Within optB86b-vdW, a (110) film of MnCoAl2 (about 8 Å thick, with Sn for the outermost Al) is found to have an average DOS within approximately ±0.2 eV of the Fermi level of 0.712 states/eV per atom, a near-E$_F$ spin polarization of 8.79 % and a largest local magnetic moment (spin contribution) of 2.351 μB.

PTaC2 [R3m] was studied in PBE, where its average DOS within approximately ±0.2 eV of the Fermi level equals 0.733 states/eV per atom and its Fermi-surface average of v$_F$ equals 2.550 10⁵ m/s.

The (010) surface of Ti2IrCo2Al [Amm2] (5.6 Å film) was studied in PBE, where its average DOS within approximately ±0.2 eV of the Fermi level equals 0.911 states/eV per atom.

ε-Ti$_2$N [P4$_2$/mnm] was studied in RPBE, where its average DOS within approximately ±0.2 eV of the Fermi level equals 0.498 states/eV per atom.

The (10-10) surface of hcp Pb [P63/mmc] (14.9 Å film) was studied in rev-vdW-DF2, where its average DOS within approximately ±0.2 eV of the Fermi level equals 0.491 states/eV per atom.

an orthorhombic MnP(001) slab (11.7 Å film) was studied in LDA, where its average DOS within approximately ±0.2 eV of the Fermi level equals 0.722 states/eV per atom, its near-E$_F$ spin polarization equals -20.59 % and its largest local magnetic moment (spin contribution) equals 2.106 μB.

A (101) film of MoCo (about 8 Å thick ({111} on the underlying cubic axes), with Ir for the outermost Co) was studied in LDA (VWN), where its average DOS within approximately ±0.2 eV of the Fermi level equals 1.034 states/eV per atom.

The (100) surface of Nb3Ga2 [P4/mbm] (10.4 Å film) was studied in PBEsol, where its average DOS within approximately ±0.2 eV of the Fermi level equals 0.774 states/eV per atom.

Within PBE, a hexagonal NbSi$_2$(0001) slab (8.8 Å film) is found to have an average DOS within approximately ±0.2 eV of the Fermi level of 0.767 states/eV per atom.

a WMo(010) slab [Imma] (6.7 Å film) was studied in r²SCAN, where its average DOS within approximately ±0.2 eV of the Fermi level equals 0.846 states/eV per atom.

Within PW91, the (10-10) surface of hcp Ru [P63/mmc] (11.8 Å film) is found to have an average DOS within approximately ±0.2 eV of the Fermi level of 1.180 states/eV per atom.

Within PBEsol, a HfTaSi(010) slab [Pnma] (5.4 Å film) is found to have an average DOS within approximately ±0.2 eV of the Fermi level of 0.909 states/eV per atom.

Within r2SCAN+rVV10, a (110) film of MnNi2Si (about 8 Å thick) is found to have an average DOS within approximately ±0.2 eV of the Fermi level of 0.586 states/eV per atom, a near-E$_F$ spin polarization of -26.57 % and a largest local magnetic moment (spin contribution) of 4.089 μB.

a Cu(111) slab (12.3 Å film) was studied in PBEsol, where its average DOS within approximately ±0.2 eV of the Fermi level equals 0.315 states/eV per atom.

Within LDA, a two-dimensional structure of CdI2-type CoO$_2$ (2 layers) is found to have an average DOS within approximately ±0.2 eV of the Fermi level of 0.862 states/eV per atom, a near-E$_F$ spin polarization of -56.02 % and a largest local magnetic moment (spin contribution) of 0.676 μB.

a β-FeB(001) slab (5.9 Å film) was studied in r²SCAN, where its average DOS within approximately ±0.2 eV of the Fermi level equals 0.397 states/eV per atom, its near-E$_F$ spin polarization equals -17.20 % and its largest local magnetic moment (spin contribution) equals 2.546 μB.

A (010) slab of NbWMo (about 9 Å thick (on the ordered crystal's own axes), with Ta for the outermost Mo) was studied in PBE, where its average DOS within approximately ±0.2 eV of the Fermi level equals 0.856 states/eV per atom.

an YPt$_2$Ga$_2$(100) slab [I4/mmm] (8.3 Å film) was studied in PBE, where its average DOS within approximately ±0.2 eV of the Fermi level equals 0.540 states/eV per atom.

Within r²SCAN, an Ag$_2$CuSb(100) slab [Pmn2$_1$] (9.2 Å film) is found to have an average DOS within approximately ±0.2 eV of the Fermi level of 0.148 states/eV per atom.

Within PBEsol, the (100) surface of W2CoB2 [Immm] (7.9 Å film) is found to have an average DOS within approximately ±0.2 eV of the Fermi level of 0.631 states/eV per atom.

A (110) slab of AlRu (about 8 Å thick, with Ti for the outermost Al) was studied in LDA, where its average DOS within approximately ±0.2 eV of the Fermi level equals 0.803 states/eV per atom.

A sheet of NbWS3Se [Cm] (2 layers) was studied in PBE+D3(BJ), where its average DOS within approximately ±0.2 eV of the Fermi level equals 0.496 states/eV per atom.

Within PBEsol, TiNbAlC [P-6m2] is found to have an average DOS within approximately ±0.2 eV of the Fermi level of 0.340 states/eV per atom.

Within r2SCAN+D3(BJ)-ATM, Ti$_4$O$_5$ [I4/m] is found to have an average DOS within approximately ±0.2 eV of the Fermi level of 0.411 states/eV per atom.

Within WC, a L12 MgAg$_3$(111) slab (9.4 Å film) (remark: doubtful) is found to have an average DOS within approximately ±0.2 eV of the Fermi level of 0.352 states/eV per atom.

an In$_2$Ga(010) slab [Fmmm] (4.8 Å film) was studied in PBEsol (remark: doubtful), where its average DOS within approximately ±0.2 eV of the Fermi level equals 0.644 states/eV per atom.

Within revPBE, a WC-type NbN(11-20) slab (7.4 Å film) is found to have an average DOS within approximately ±0.2 eV of the Fermi level of 0.567 states/eV per atom.

delta-AuSn [P6$_3$/mmc] was studied in PBEsol+D3(BJ), where its average DOS within approximately ±0.2 eV of the Fermi level equals 0.317 states/eV per atom and its Fermi-surface average of v$_F$ equals 11.42 10⁵ m/s.

Within LDA, a Fe(110) slab [Im-3m] (13.6 Å film) (remark: doubtful) is found to have an average DOS within approximately ±0.2 eV of the Fermi level of 1.167 states/eV per atom.

TaWMo$_2$ [Fm-3m] was studied in PBEsol, where its average DOS within approximately ±0.2 eV of the Fermi level equals 0.454 states/eV per atom and its Fermi-surface average of v$_F$ equals 7.348 10⁵ m/s.

a Co$_2$PtAl(110) slab [Pmmm] (6.4 Å film) was studied in PBEsol, where its average DOS within approximately ±0.2 eV of the Fermi level equals 1.286 states/eV per atom, its near-E$_F$ spin polarization equals -63.83 % and its largest local magnetic moment (spin contribution) equals 1.440 μB.

a Sc$_2$Ta$_2$GaAs(110) slab [F222] (9.1 Å film) was studied in r²SCAN, where its average DOS within approximately ±0.2 eV of the Fermi level equals 0.538 states/eV per atom.